First-principles data

When cubic YPtAs (F-43m, cubic) (in the YPtSb lattice) is calculated with r2SCAN meta-GGA, the average nearest-neighbor distance is 2.851 Å and the mean bond length between the As site and its 4 nearest neighbours is 2.851 Å.